formula  space group  case  method  result
ordered Hf2Ge0.5Si0.5  I422  (1 0 0) surface plane, 6.5 Å thin film  v2-sregTM  electronic DOS in a window of about ±0.2 eV centered on the Fermi energy 0.806 states/eV per atom
MgCuZn2Se4  I-42m  (1 0 0) surface plane, 5.6 Å thin film  r2SCAN+D3(BJ)  electronic DOS in a window of about ±0.2 eV centered on the Fermi energy 0.391 states/eV per atom
YScMn2CSi2  Cm  (0 1 0) surface plane, 3.7 Å thin film  hybrid DFT (HSE06)  electronic DOS in a window of about ±0.2 eV centered on the Fermi energy 0.385 states/eV per atom; spin polarization near EF 25.05 %; largest on-site spin moment 3.435 μB
VHf2NbC4  C2/m  (010) surface, 4.7 Å film  hybrid DFT (HSE06)  electronic DOS in a window of about ±0.2 eV centered on the Fermi energy 0.329 states/eV per atom
Zr2TiN  P6_3/mmc  (10-10) surface plane, 11.0 Å thin film  r2SCAN+D3(BJ)  electronic DOS in a window of about ±0.2 eV centered on the Fermi energy 1.122 states/eV per atom
Ti3Cu2Ga  P4/mmm  -  DFT (PBEsol)  electronic DOS in a window of about ±0.2 eV centered on the Fermi energy 0.995 states/eV per atom
LaZnSi  P-6m2  (11-20) surface plane, 23.0 Å thin film  GAM  electronic DOS in a window of about ±0.2 eV centered on the Fermi energy 0.851 states/eV per atom
ordered Ta0.5Nb0.5C  I4_1/amd  (0 0 1) surface plane, 4.4 Å thin film  hybrid DFT (HSE06)  electronic DOS in a window of about ±0.2 eV centered on the Fermi energy 0.267 states/eV per atom
LaPdZnGe2  I-4m2  (1 0 0) surface plane, 4.2 Å thin film  r2SCAN+SOC  electronic DOS in a window of about ±0.2 eV centered on the Fermi energy 0.320 states/eV per atom
NbWGe4  C2/m  (1 1 0) surface plane, 12.4 Å thin film  SCAN  electronic DOS in a window of about ±0.2 eV centered on the Fermi energy 0.446 states/eV per atom
Ba2SrIn  I-4  (1 1 0) surface plane, 10.0 Å thin film  DFT (PBEsol)  electronic DOS in a window of about ±0.2 eV centered on the Fermi energy 1.406 states/eV per atom
IrNi5Zn6  Cmmm  (0 1 0) surface plane, 12.2 Å thin film  DFT (PBEsol)  electronic DOS in a window of about ±0.2 eV centered on the Fermi energy 0.442 states/eV per atom